Within LDA, trigonal Pd3PtS8 (space group P-3m1) (remark: doubtful: it includes the strain energy of another functional's geometry) is found to have an energy of mixing ΔE_mix (reference states: PdS2 and PtS2, both in space group P-3m1) of 6.555 meV atom⁻¹.